cubic trinickel silicide in Pm-3m, cubic, Na diffusion by exchange with a vacancy, on Ni's site, paired with a vacancy of Ni, rich limits set by the pure elements or spontaneous vacancies, ignoring other compounds; r²SCAN (remark: this method missed its lab check; an upper bound; diffusion in real samples may be far faster); Ni-rich activation energy for diffusion via equilibrium vacancies 2.41 eV; Si-rich activation energy for diffusion via equilibrium vacancies 1.83 eV
TaN in P-6m2, Y migration by the vacancy mechanism, on Ta's site, paired with a vacancy of Ta, rich limits set by the pure elements or spontaneous vacancies, ignoring other compounds; PBEsol on r2SCAN geometries (remark: the same calculation in r2SCAN missed its lab check; diffusion in real samples may be far faster); Ta-rich activation energy for diffusion via equilibrium vacancies 6.70 eV; N-rich activation energy for diffusion via equilibrium vacancies 4.03 eV